Computed values

Sc2Au4ZnAl in No. 166
functional: r2SCAN meta-GGA
average Bader volume of Sc: 10.2 Å^3
average Bader volume of Au: 24.2 Å^3
average Bader volume of Zn: 13.7 Å^3
average Bader volume of Al: 9.0 Å^3

Pd3Al2 in I4/mmm
functional: r2SCAN meta-GGA
volume per atom: 14 Å^3/atom

Ca2MgPt2Ga3 in No. 8
functional: r2SCAN meta-GGA
D(EF): 0.41 per eV per atom

Ba2Pd4Sn3As in No. 115
functional: r2SCAN meta-GGA
average Bader volume of Ba: 25.9 Å^3
average Bader volume of Pd: 23.1 Å^3
average Bader volume of Sn: 23.8 Å^3
average Bader volume of As: 23.3 Å^3